Computed values

PBEsol run on BaOsO3 (Pm-3m) finished: lowest optical phonon at the zone centre (negative if imaginary) = 121.0 cm⁻¹
r²SCAN run on trigonal B₂NP (P3m1, #156) finished: lowest optical phonon at the zone centre (negative if imaginary) = 286.5 cm⁻¹, mean lattice thermal conductivity at 300 K = 38.17 W/(m K), lattice thermal conductivity across the c axis at 300 K = 33.26 W/(m K), lattice thermal conductivity along the c axis at 300 K = 47.99 W/(m K), mean lattice thermal conductivity at 300 K with a single isotope of each element = 39.46 W/(m K)
r2SCAN+D4 run on rhombohedral ordered K₁.₅Li₁.₅P (R-3m, #166) finished: lowest optical phonon at the zone centre (negative if imaginary) = 68.18 cm⁻¹, mean electronic relative permittivity = 5.018, long-wavelength refractive index (mean over directions) = 2.240
LDA run on monoclinic HfSnSSe₃ (Cm, #8) finished: lowest optical phonon at the zone centre (negative if imaginary) = 23.11 cm⁻¹
PBEsol run on tetragonal iron diantimonide (I4/mcm, #140) finished: lowest optical phonon at the zone centre (negative if imaginary) = 67.84 cm⁻¹
HSE06 run on wolframite-type MgWO4 (P2/c), -1% biaxial strain in the (001) plane finished: lowest optical phonon at the zone centre (negative if imaginary) = 99.67 cm⁻¹
MACE-MPA-0 (machine-learned potential) run on YRu2AsSi (I4mm) finished: lowest optical phonon at the zone centre (negative if imaginary) = 102.8 cm⁻¹
PBEsol run on hexagonal TiPtSi (P-62m, #189) finished: lowest optical phonon at the zone centre (negative if imaginary) = 72.43 cm⁻¹